Simulation summary

tetragonal DyScHfRu3 intermetallic (#99) by PBEsol (remark: 4f moments left out) -> net spin moment 0.00 μB per atom
Ti5Ta3N9 (P1) by r2SCAN -> net spin moment 0.00 μB per atom
triclinic In3Ga3TeSe5Cl6 (#2) by HSE06 -> net spin moment 0.00 μB per atom
monoclinic vanadium manganese aluminum silicide VMn5Al2Si10 (#5) by r2SCAN -> net spin moment 0.00 μB per atom